With r2SCAN, we obtain for Ti2Cu3Al [P6_3/mmc] a log-log slope of magnetic moment versus volume of 0.51 and a bulk modulus of 140 GPa.
With r²SCAN+U shifted to the HSE06 gap, we obtain for magnesium cobalt diphosphate [P-1] a direct absorption onset at α = 1 μm⁻¹ of 4.88 eV, a calculated blueshift of the absorption onset from the bandgap of 0.03 eV, a direct absorption onset at α = 10 μm⁻¹ of 7.09 eV, a coefficient of direct absorption for 589 nm light of 0.00 per μm and an ideal solar cell efficiency for a 0.5 μm thick absorber with direct absorption only of 0.0 %.
Calculations on Zn2P2S7 [C2] with r2SCAN yield a VB1–VB2 splitting of 0.21 eV.
With r2SCAN, we obtain for Sc2CrSi2 [C2/m] a ρλ figure of merit along the worst transport axis of 61.8 ×10⁻¹⁶ Ω m².